Computed values

Task: estimate the optB88-vdW//rev-vdW-DF2 result for Al(CH$_3$)$_3$* to Al(CH$_3$)$_2$* + CH$_3$* conversion on an acac-precovered Rh(111) surface (1.3 acac per nm²) (1.57 nm² cell, acac: acetylacetonate) (remark: the same calculation in rev-vdW-DF2 missed its lab check on clean surfaces' barriers; the clean surface's cell may differ in width; the top lies below the separated reactants or products).
Answer: energy of the transition state less that on the clean surface, both relative to the gas -0.02 eV